Calculated properties

one zirconium atom on free-standing monolayer 1H-MoSe2 with one molybdenum vacancy by rev-vdW-DF2 on r2SCAN+rVV10 geometries (remark: not checked against measurements; a trap on the path costs more to leave; leaving the opening costs more) => penetration barrier through the sheet from the landing site 0.14 eV
a-InGaO (In:Ga = 2:1), O atom (bonded to 1 In and 2 Ga; to 2 In and 2 Ga without the defect; 2.09 Å from the defect) at interstitial H (charge -1; as a hydroxyl; nearest metals Ga at 2.5 Å, In at 2.6 Å, In at 2.7 Å, Ga at 2.8 Å and In at 3.5 Å) by r2SCAN (remark: such values missed their lab check; a learned potential made the glass; it may ionize in a larger cell; metals trap two of the electrons, and in HSE06 such forms are almost never as stable as charge +1) => ¹⁷O quadrupole coupling C_Q (eQV_zz/h) -4.25 MHz, quadrupole asymmetry parameter η 0.61